First-principles data

KHfPS5 (C2/m)
functional: r2SCAN+rVV10
energy offset between the first and second valence bands: 0.02 eV

RbSi2O4(OH) (Pna21)
functional: DFT (r2SCAN)
energy offset between the first and second valence bands: 0.00 eV